Calculated properties

Within RPBE//rev-vdW-DF2, H2 adsorbed on Ru(10-15) precovered with 11.8 O per nm² (1.35 nm² cell) (remark: the same calculation in rev-vdW-DF2 missed its lab check on clean surfaces; the search may have missed a lower arrangement of the layer) is found to have an E_ads (negative if bound) of 0.14 eV.